trigonal Zr6IrTe2 [#157], neutral Ir-on-Te antisite defect, 27-atom cell, from the pure elements
functional: r²SCAN+rVV10
remark: doubtful: it includes the strain energy of another functional's geometry
defect formation energy: 1.07 eV

trigonal Ir2BiO6 [#162], neutral Bi self-interstitial, 27-atom cell, from the pure elements
functional: DFT (r2SCAN)
remark: not the ground state
defect formation energy: 2.16 eV

trigonal CaPdIn [#157], neutral Pd vacancy defect (next to 3 Ca and 6 In), 27-atom cell, from the pure elements
functional: MACE-MPA-0 (machine-learned potential)
defect formation energy: 1.63 eV

Ti3Ga [Pm-3n], neutral Ga-on-Ti antisite, 32-atom cell, Ga-rich
functional: hybrid DFT (HSE06)
remark: doubtful: it includes the strain energy of another functional's geometry
defect formation energy: -0.61 eV

trigonal TaWMo2N4 [#164], neutral H interstitial, 32-atom cell, from the pure elements
functional: rMS-RPBEl
remark: doubtful: it includes the strain energy of another functional's geometry
defect formation energy: 1.73 eV

AuAg2 [I4/mmm], neutral Au vacancy, 27-atom cell, Au-rich
functional: DFT (r2SCAN)
defect formation energy: 0.75 eV

La8As3PSe4 [R-3m], neutral H interstitial, 32-atom cell, from the pure elements
functional: hybrid DFT (HSE06)
remark: doubtful: it includes the strain energy of another functional's geometry
defect formation energy: 0.03 eV

tetragonal Sc12TiIn3 [#123], neutral Sc-on-In antisite defect (site 2 of 2), 32-atom cell, from the pure elements
functional: DFT (r2SCAN)
defect formation energy: 1.87 eV

monoclinic Au3In4 [#12], neutral B interstitial, 28-atom cell, Au-rich
functional: r²SCAN+SOC
remark: doubtful: it includes the strain energy of another functional's geometry
defect formation energy: 2.74 eV

tetragonal MgY2AlN [#123], neutral Mg vacancy defect, 30-atom cell, from the pure elements
functional: DFT (PBEsol)
defect formation energy: 2.12 eV

trigonal La10Ge3As3 [#157], neutral La vacancy defect (next to 3 As, 3 Ge and 8 La), 48-atom cell, from the pure elements
functional: hybrid DFT (HSE06)
remark: doubtful: it includes the strain energy of another functional's geometry
defect formation energy: 1.38 eV

monoclinic Ti10FeSb5 [#5], neutral Sb vacancy defect (next to 2 Fe and 8 Ti), 32-atom cell, from the pure elements
functional: r²SCAN+rVV10
remark: doubtful: it includes the strain energy of another functional's geometry
defect formation energy: 3.98 eV

cubic ZnTiF6 (zinc hexafluorotitanate) [#225], neutral Zn vacancy defect, 32-atom cell, from the pure elements
functional: DFT (PBEsol)
remark: doubtful: a reported test of magnetic order or of stability may not show what is said of it
defect formation energy: 9.66 eV

trigonal Mg3Y3PdCuGa [#143], neutral Ga-on-Mg antisite defect, 27-atom cell, from the pure elements
functional: DFT (r2SCAN)
defect formation energy: -0.77 eV

Ta4B3Sn [P63/mmc], neutral Ta vacancy (3-fold site), 48-atom cell, from the pure elements
functional: DFT (PBEsol)
defect formation energy: 3.75 eV

trigonal LaCuGa [#157], neutral H interstitial, 27-atom cell, from the pure elements
functional: DFT-LDA
remark: doubtful: it includes the strain energy of another functional's geometry
defect formation energy: -0.75 eV

monoclinic Fe3Pt4PdNi4 [#6], neutral Pd-on-Fe antisite defect (next to 6 Ni, 2 Pd and 4 Pt), 24-atom cell, from the pure elements
functional: hybrid DFT (HSE06)
remark: doubtful: it includes the strain energy of another functional's geometry
defect formation energy: 1.08 eV

trigonal MgZn5S5Se [#156], neutral Zn-on-Mg antisite defect, 48-atom cell, from the pure elements
functional: optPBE-vdW
defect formation energy: 1.37 eV

Sc5In4Ga [P4/mmm], neutral Sc-on-Ga antisite, 40-atom cell, from the pure elements
functional: DFT (PBEsol)
defect formation energy: 1.51 eV

rhombohedral Fe3IrSi4 [#146], neutral Fe-on-Ir antisite defect, 32-atom cell, from the pure elements
functional: TM
remark: doubtful: it includes the strain energy of another functional's geometry
defect formation energy: 0.13 eV

tetragonal Au7AgGa2Sb2 [#139], neutral Sb vacancy defect, 24-atom cell, from the pure elements
functional: hybrid DFT (HSE06)
remark: doubtful: it includes the strain energy of another functional's geometry
defect formation energy: 0.43 eV

rhombohedral La2PtAl3 [#166], neutral La vacancy defect, 24-atom cell, from the pure elements
functional: DFT (r2SCAN)
defect formation energy: 2.41 eV

tetragonal MoGeSi [#129], neutral Ge-on-Si antisite defect, 24-atom cell, from the pure elements
functional: DFT (PBEsol)
defect formation energy: 0.76 eV

ZnO [P3m1], neutral O vacancy (site 1 of 6), 36-atom cell, O-rich
functional: hybrid DFT (HSE06)
remark: doubtful: it includes the strain energy of another functional's geometry
defect formation energy: 3.96 eV

monoclinic MoPt4Ni3 [#12], neutral Ni vacancy defect (next to 4 Mo and 8 Pt), 32-atom cell, from the pure elements
functional: DFT (PBEsol)
remark: doubtful: it relaxed to a cell whose proportions differ from the given one's by over 8%
defect formation energy: 1.59 eV

Tl2MnCl2Br4 [I4/mmm], neutral Br vacancy, 36-atom cell, from the pure elements
functional: DFT (PBEsol)
defect formation energy: 0.71 eV

monoclinic Sc4Al3N7 [#8], neutral N vacancy defect (site 3 of 7), 42-atom cell, from the pure elements
functional: r²SCAN+D3(BJ)-ATM
defect formation energy: 4.14 eV

AsSeCl, neutral Se-on-Cl antisite defect in a sheet, 36-atom cell, from the pure elements
functional: hybrid DFT (HSE06)
remark: doubtful: it includes the strain energy of another functional's geometry
defect formation energy: 1.28 eV

tetragonal Ti2Rh9Zn [#123], neutral Rh vacancy defect (site 3 of 4), 48-atom cell, from the pure elements
functional: DFT (r2SCAN)
defect formation energy: 2.29 eV

KBa2O6I [R-3], neutral K-on-Ba antisite, 30-atom cell, from the pure elements
functional: SevenNet-0 (machine-learned potential)
defect formation energy: 3.75 eV

tetragonal TaMnGa2 [#123], neutral He interstitial, 32-atom cell, from the pure elements
functional: DFT (r2SCAN)
defect formation energy: 3.08 eV

orthorhombic ZrGaAl [#62], neutral Al-on-Zr antisite defect, 24-atom cell, from the pure elements
functional: DFT (PBEsol)
defect formation energy: 2.84 eV